Simulation summary

Formula & Method & Remark & Result \\
\hline
amorphous Sn52Ga28In20 oxide & r²SCAN+rVV10 & a learned potential made the glass & density ρ 6.376 g/cc; Young's modulus 128 GPa; ⟨CN_cation⟩ 5.56; average bond length d$_{avg}$ 2.050 angstrom; energy of formation -1.83 eV atom⁻¹ \\
amorphous Ge15Si15Sb14Se28.6S27.4 & a learned potential & - & density ρ 3.606 g/cc; atomic number density 34.20 atoms/nm³; mean coordination number ⟨r⟩ 2.768 \\
amorphous Si84B16 oxide & r²SCAN+rVV10 & a learned potential made the glass & density ρ 2.142 g/cc; Young's modulus 55.7 GPa; ⟨CN_cation⟩ 3.83; average bond length d$_{avg}$ 1.587 angstrom; energy of formation -2.91 eV atom⁻¹ \\
amorphous Sr42Al32Hf26 oxynitride with 23% N & r²SCAN+rVV10 & a learned potential made the glass & density ρ 5.430 g/cc; Young's modulus 92.8 GPa; ⟨CN_cation⟩ 5.35; average bond length d$_{avg}$ 2.267 angstrom; energy of formation -2.89 eV atom⁻¹ \\